We ran DFT (LDA) on nitrogen incorporated on the oxygen sublattice (NO) (next to 1 I) in BrIO6Rb2 [R3m] (dopant: N, 16.7%) and found that its net spin moment of the cell is 1 μB and its largest spin moment on one atom is 0.830 μB. We ran DFT-PBEsol on nickel incorporated on the lithium sublattice (NiLi) (site 3 of 3) in Li7O6Ta [R3] (dopant: Ni, 7.14%) and found that its net spin moment of the cell is 1 μB and its largest spin moment on one atom is 0.959 μB. When arsenic incorporated on the selenium sublattice (AsSe) in wurtzite zinc selenide [P63mc] (dopant: As, 5.56%) is calculated with DFT-HSE06 (remark: doubtful), the net spin moment of the cell is 1 μB. We ran DFT-PBE on titanium incorporated on the yttrium sublattice (TiY) in yttrium fluoride [Pnma] (dopant: Ti, 12.5%) and found that its net spin moment of the cell is 1 μB and its largest spin moment on one atom is 0.724 μB. When gallium incorporated on the tin sublattice (GaSn) in C4Si3Sn [P-43m] (substitution level 1/8) is calculated with DFT (LDA) (remark: doubtful), the net spin moment of the cell is 0.274 μB and the largest spin moment on one atom is 0.013 μB. We ran DFT-PBEsol on a neutral sodium vacancy (VNa) in AsMnNa [P4/nmm] (calculated in a cell of 24 atoms) (remark: doubtful) and found that its net spin moment of the cell is 0.000 μB and its largest spin moment on one atom is 3.183 μB. When tantalum incorporated on the molybdenum sublattice (TaMo) in Cr2MoSi6 [C222] (substitution level 1/4) is calculated with PW91 (remark: doubtful), the net spin moment of the cell is 0.481 μB and the largest spin moment on one atom is 0.084 μB. We ran r²SCAN+D3(BJ) on antimony incorporated on the palladium sublattice (SbPd) in potassium tetrabromopalladate(II) [P4/mmm] (dopant: Sb, 12.5%) and found that its net spin moment of the cell is 1 μB and its largest spin moment on one atom is 0.579 μB. When Pb substituting for Li in RbLiO [P63/mmc] (1 in 8) is calculated with SCAN (remark: doubtful), the net spin moment of the cell is 1 μB. We ran DFT-PBE on lead incorporated on the indium sublattice (PbIn) (site 3 of 3) in AlGaIn3P5 [R3m] (dopant: Pb, 11.1%) (remark: doubtful) and found that its net spin moment of the cell is 0.001 μB and its largest spin moment on one atom is 0.000 μB. We ran DFT-PBE on nitrogen incorporated on the oxygen sublattice (NO) in anatase titanium dioxide [I41/amd] (doped with 12.5% nitrogen and biaxially strained by +2.4% in the (001) plane) and found that its net spin moment of the cell is 1 μB. We ran DFT-PBEsol on a neutral oxygen vacancy (VO) (next to 1 Co, 1 Ge and 2 Mg) in CoGeMgO4 [Imma] (calculated in a cell of 28 atoms) and found that its net spin moment of the cell is 0.000 μB and its largest spin moment on one atom is 2.325 μB.